step in which adsorbed RhCl(CO)2 and adsorbed B react to give adsorbed Rh(CO)2 and adsorbed BCl on Rh(211) by optB88-vdW//rev-vdW-DF2 (remark: this method puts whole depositions too far uphill) → reaction energy (each species adsorbed separately) 0.01 eV
a-SiOCN (11 at.% H, Si40O40N18C10H14 supercell), reaction Si-N + H2O → Si-OH + H-N of one molecule with one Si-N bond, attack at Si bearing 2 O and 2 N, one 1.72 Å bond chosen as representative, leaving N attached to 3 Si with its other bonds 122° and 127° from it by rev-vdW-DF2 on r2SCAN+rVV10 geometries (remark: the same calculation in r2SCAN+rVV10 missed its lab check on reaction energies; the glass is a bond-switching model; the attacked bond doesn't fully break) → reaction energy (from the free gas and the empty glass, negative if favourable) 0.97 eV
dissociation of adsorbed Hf(NH2)I4 into adsorbed Hf(NH)I4 and H on the Hf/N-terminated HfN(100) surface by RPBE//rev-vdW-DF2 (remark: this method puts whole depositions too far uphill; the program warned about an electronic state) → reaction energy (each species adsorbed separately) -0.40 eV
a-Si:H with 10 at.% H (H12Si108 model), reaction Si-Si + HF → Si-F + H-Si of one molecule with one Si-Si bond, attack on Si bonded to 4 Si at one representative 2.36 Å bond, displacing Si bonded to 4 Si at 88°, 102° and 111° to the breaking bond by r2SCAN+rVV10 (remark: this method missed its lab check on reaction energies; a learned potential made the glass; other bonds change too; some cells of the glass have a lower form) → reaction energy (from the free gas and the empty glass, negative if favourable) 0.12 eV
bare TiN(100), reaction IiPr → C9H15N2* + H* (by C-H scission, with the H going to the surface's N; IiPr = 1,3-diisopropylimidazol-2-ylidene), 1.16 nm² cell by r2SCAN+rVV10 (remark: not checked against measurements) → reaction energy (from the separated reactants to the adsorbed products) -0.91 eV
otherwise H-covered Si(001)-2×1 with unrebonded SB steps, reaction Br* + H* → HBr(g) (recombinative desorption) at two neighbouring atoms of a step's edge (Ge-Br and Ge-H), 4.73 nm² cell by HSE06-D3(BJ)//r2SCAN+rVV10 with a CCSD(T) cluster correction (remark: not checked against measurements; a state with two lone dangling bonds may have a lower, spin-polarized form) → reaction energy (to the adsorbed products, before desorption) 2.63 eV
anatase TiO2(101) without adsorbates, etch step *TiCl3 + HCl(g) → *TiCl3-Cl + H (on 1 O) (HCl splitting its H-Cl bond; once the site has reacted with 3 HCl), simulation cell with a 1.16 nm² cross-section parallel to the surface by r2SCAN+rVV10 (remark: not checked against measurements; other bonds change too; the product isn't quite the equation's) → reaction energy (from the separated reactants to the product) -0.96 eV
dissociation of adsorbed Al(CH3)Cl2 into adsorbed Al(CH3)Cl and Cl on the Al/Rh-terminated RhAl(110) surface by r2SCAN+rVV10//rev-vdW-DF2 (remark: this method puts whole depositions too far uphill) → reaction energy (each species adsorbed separately) -0.06 eV